{"compound": "Ba3Mg6CuAg2In3", "space_group": "Fmm2", "method": "SOGGA", "remark": "doubtful: it includes the strain energy of another functional's geometry", "ΔE_mix vs. I4mm BaMg2AgIn and I4mm BaMg2CuIn [meV per atom]": 0.095}